DFT-LDA predicts that AuPt2Zn [P4/mmm] has a calculated band gap of 0.00 eV.
EAM (force field) gives ZrTaFeAl3 [R3m] (remark: doubtful: it relaxed to a cell whose proportions differ from the given one's by over 8%) a lowest optical phonon at the zone centre (negative if imaginary) of 39.02 cm⁻¹.
GGA-PBEsol predicts that ordered Y3Sn0.5Si0.5C [Fm-3m] has an energy of formation of -0.63 eV per atom.
optB88-vdW predicts that VAlC2 [P3m1] has a density of states within about 0.2 eV of the Fermi level of 0.333 states/eV per atom and a mean Fermi velocity of 3.160 10⁵ m/s.
r²SCAN+D4 gives CuAgAl2Br8 [C2] (remark: doubtful) a hole mass (harmonic mean over directions) of 3.899 m_e.
Measurements on SrHfO3 (monoclinic) find a formation enthalpy of -1827 kJ/mol. HSE predicts that SrHfO3 [Cmcm] has an energy of formation of -3.35 eV per atom.
r²SCAN gives ordered Sn0.1Ge0.3Si0.6 [R3m] (ε_biax = +2.4% in the (0001) plane, all other strains zero) a lowest optical phonon at the zone centre (negative if imaginary) of 52.50 cm⁻¹.
GGA-PBEsol gives Cu2GaAlSe4 [I-42m] a shear modulus (Hill average) of 29.40 GPa, a Young's modulus (Hill average) of 77.70 GPa, an elastic constant C11 of 96.56 GPa, an elastic constant C12 of 61.27 GPa and an elastic constant C13 of 59.91 GPa.
DFT-LDA predicts that TiTaAgC [R3m] (remark: doubtful: it includes the strain energy of another functional's geometry) has an energy of formation of -0.42 eV per atom.
HSE03 predicts that MgSc2Cd [Fm-3m] has a volume of 22.5 Å³ per atom.
HSE gives ordered Sn0.125Si0.375Ge0.5 [P-43m] a volume of 23.0 Å³ per atom.
GGA-PBEsol predicts that Si7C [Pmm2] (remark: without LO-TO splitting) has a top optical phonon of 697 cm⁻¹.